At the vdW-DF level, TaFeRhZn [F-43m, #216] shows a theoretical band gap of 0.0 eV.
At the DFT-PBEsol level, neutral O at an interstitial site in Ta2Pd9Te [P4/mmm, #123] (supercell of 24 atoms) shows a density of states within about 0.4 eV of the Fermi energy of 0.451 states/eV per atom.
According to r2SCAN+SOC, a sheet of GeTe [R-3m, #166] (3L) has an ionization potential of 4.0 eV.
According to DFT-r2SCAN, Sc4SbS3 [P63/mmc] has an a-axis length of 3.766 Å and a cell parameter along the c axis of 25.22 Å.
At the HISS level, Ag2SnSe2Te(010) surface [Cmc21, #36] (11.3 Å thick) shows an ionization potential of 6.1 eV.
At the PBEsol+SOC level, Fe2CoNi3(11-20) surface [P-3m1, #164] (3.7 Å thick) shows a magnetic moment of 1.6 μB per atom.
According to DFT-HSE06, the neutral Zr vacancy in HfZrBi [I4mm, #107] (supercell of 27 atoms) has a density of states within about 0.4 eV of the Fermi energy of 0.485 states/eV per atom.
At the MVS level, Hf4SiP(101) surface [P4/mcc, #124] (8.1 Å thick) shows a work function of 3.3 eV.
At the DFT-r2SCAN level, substitutional Mg on the Na site in NaHF2 [R-3m, #166] (on 1 of 8 sublattice sites) shows an a-axis length of 3.443 Å, a cell parameter along the c axis of 13.55 Å, an average distance from the dopant site to its 6 nearest neighbors of 2.011 Å and a change in average atomic volume of 1.250 %.
According to DFT-HSE06, LaHO2 [P21/m, #11] has a volume per atom of 13 Å^3/atom.
At the DFT (LDA) level, substitutional Fe on the Pt site in orthorhombic PtSi (on 1 of 16 sublattice sites) (remark: doubtful: it includes the strain energy of another functional's geometry) shows an energy of substitution of -0.1 eV.
At the DFT-PBEsol level, ZrTiSi2O8 [I-4m2] shows an optical transition energy (median) of 7.346 eV.
According to DFT (LDA), WMo2Ru3(11-20) surface [P-6m2, #187] (8.2 Å thick) has a density of states within about 0.2 eV of the Fermi energy of 0.933 states/eV per atom.
According to DFT-r2SCAN, SrY4In5(110) surface [P4/mmm, #123] (5.3 Å thick) (remark: doubtful) has a density of states within about 0.2 eV of the Fermi energy of 0.718 states/eV per atom.
According to DFT-HSE06, the neutral B vacancy in MgB2GeO6 [R-3, #148] (supercell size: 40 atoms, reference: pure elements) has a formation enthalpy of 10.9 eV.
At the AM05 level, PdBiSe [P213] shows a density of states within about 0.4 eV of the Fermi energy of 0.420 states/eV per atom.
According to HISS, CaCoF4(101) surface [I41/a, #88] (9.4 Å thick) has a highest spin magnetic moment among all atomic sites of 2.726 μ_B.
According to DFT-r2SCAN, the (10-10) surface of In2S3 [R-3c] (7.6 Å film) has an E_surf of 0.3 J m-2.
According to DFT-HSE06, In3AsSb2 [C2/m] has a theoretical band gap of 0.0 eV.
At the DFT-PBEsol level, a neutral K vacancy (8-fold site) in K2P3 [Fddd] (40-atom cell) (remark: doubtful: the moment doesn't fit the electron count, so bands are partly filled on this k-mesh) shows a total spin magnetic moment of the cell of 0.692 μ_B and a highest spin magnetic moment among all atomic sites of 0.042 μ_B.
At the DFT-r2SCAN level, substitutional Ti on the Ba site in Ba2CuO3 [Immm, #71] (on 1 of 10 sublattice sites) shows a spin polarization P close to the Fermi level of -25.65 %.
At the DFT-PBEsol level, Fe4NiPt3 [I4/mmm] shows an orbital magnetic moment of the most magnetic element of 0.065 μ_B and a mixing enthalpy with respect to P4/mmm FePt and P4/mmm FeNi of 4.858 meV/atom.
According to DFT-HSE06, a neutral Ni vacancy (next to 8 Al) in IrNi3CuAl5 [P4mm] (40-atom cell, from the pure elements) (remark: doubtful: it includes the strain energy of another functional's geometry) has a formation enthalpy of 1.3 eV.
At the DFT-HSE06 level, Hf6MnP2 [P-62m, #189] (remark: doubtful: it includes the strain energy of another functional's geometry) shows a ΔHf of -0.6 eV per atom.
At the DFT-r2SCAN level, substitutional Mg on the Ca site (16-fold site) in Ca3Pt2Ga9 [C2/m, #12] (on 1 of 6 sublattice sites) shows a density of states within about 0.4 eV of the Fermi energy of 0.285 states/eV per atom.
According to DFT-HSE06, V5Cu(010) surface [Cmmm, #65] (18.0 Å thick) has a work function of 4.7 eV.
At the DFT-r2SCAN level, substitutional Li on the Cu site (next to 8 In and 2 Ni) in NiAgCu2In8 [C222, #21] (on 1 of 6 sublattice sites) shows a density of states within about 0.4 eV of the Fermi energy of 0.381 states/eV per atom.
At the DFT-HSE06 level, the neutral Si vacancy (next to 3 Ge, 4 Mo, 2 Si and 1 V) in VMo3Ge5Si3 [Pm, #6] (supercell of 24 atoms) shows a density of states within about 0.4 eV of the Fermi energy of 0.311 states/eV per atom.
According to HISS, NbW2(010) surface [Cmmm, #65] (13.5 Å thick) has a density of states within about 0.2 eV of the Fermi energy of 0.500 states/eV per atom.
At the DFT-r2SCAN level, substitutional Ca on the Nb site in B-Nb2O5 [C2/c, #15] (on 1 of 8 sublattice sites) shows an a-axis length of 12.98 Å, a b lattice parameter of 4.988 Å, a cell parameter along the c axis of 5.574 Å, an average distance from the dopant site to its 6 nearest neighbors of 2.325 Å and a change in average atomic volume of 1.145 %.
At the PET-MAD-S 1.6 (machine-learned potential) level, substitutional Y on the Hf site in Hf2V2C3 [C2/m, #12] (on 1 of 10 sublattice sites) shows an energy of substitution of 1.3 eV.
According to DFT-r2SCAN, the neutral Fe vacancy (site 2 of 3) in ScFeAl [Amm2, #38] (supercell of 36 atoms) has a mean outward relaxation of the nearest neighbours around the defect of 0.031 Å and a largest displacement of a host atom of 0.077 Å.